DFT results

compound & symmetry & system & functional & remark & result \\
\hline
Ni$_{3}$Si & #221 & $\mathrm{Cu_{i}}$ diffusion & r²SCAN & not checked against measurements & migration energy in the (100) plane 0.41 eV; barrier to long-range 3D migration 1.28 eV; transition-state solution energy of Cu, highest saddle, vs. elemental bulk Cu 4.48 eV; relative energy of the true interstitial configuration, referenced to the most stable configuration with the atom on a host site 0.28 eV; direct interstitial hopping barrier (no intermediate substitutional configuration) 1.06 eV \\
diffusion of the interstitial H in bulk tetragonal WSi2 & - & - & GGA-PBEsol & the same calculation in r2SCAN missed its lab check & E$_{mig}$ 0.37 eV \\
W & Pm-3n & Li migration by the vacancy mechanism, on W's site, paired with a vacancy of W & RPBE on r2SCAN geometries & not checked against measurements & diffusion barrier along [010] 2.48 eV; E$_{m}$ (3D), upper bound 2.51 eV; E$_{saddle}$,max (solute hops) − E$_{min}$ (solute–vacancy pair) 1.98 eV; solute–vacancy binding enthalpy at 0 K (positive when the pair is bound) 0.18 eV \\
IrO$_{2}$ & #136 & $\mathrm{Zn_{i}}$ diffusion & r²SCAN & not checked against measurements; a structure wasn't relaxed in its final electronic state & diffusion barrier along [001] 0.16 eV; barrier to long-range 3D migration 2.36 eV; transition-state solution energy of Zn, highest saddle, vs. elemental bulk Zn 1.97 eV \\
TaSi$_{2}$ & #180 & vacancy-assisted niobium migration, substituting for Ta, as a complex with a vacant Ta site & optB86b-vdW on r2SCAN geometries & not checked against measurements; an upper bound; activation energies built on it missed their lab check & diffusion barrier along [001] 5.37 eV; E$_{m}$ (3D), upper bound 5.39 eV; E$_{saddle}$,max (solute hops) − E$_{min}$ (solute–vacancy pair) 5.18 eV \\
AlTa$_{2}$C & #194 & $\mathrm{Ti_{i}}$ diffusion & PBEsol on r2SCAN geometries & not checked against measurements; a lower, disordered structure isn't counted; a lower resting form isn't counted & migration energy in the (001) plane 0.94 eV; transition-state solution energy of Ti, highest saddle, vs. elemental bulk Ti 3.41 eV \\
MoP & #187 & vacancy-assisted bismuth migration, substituting for Mo, as a complex with a vacant Mo site & r²SCAN & not checked against measurements; a structure wasn't relaxed in its final electronic state; a saddle isn't fully relaxed; an upper bound; activation energies built on it missed their lab check & migration energy in the (001) plane 3.93 eV; E$_{saddle}$,max (solute hops) − E$_{min}$ (solute–vacancy pair) 1.30 eV \\
AlOs & #221 & vacancy-assisted iridium migration, substituting for Os, as a complex with a vacant Os site & RPBE on r2SCAN geometries & not checked against measurements; an upper bound; activation energies built on it missed their lab check & barrier to long-range 3D migration 2.85 eV; E$_{saddle}$,max (solute hops) − E$_{min}$ (solute–vacancy pair) 2.74 eV \\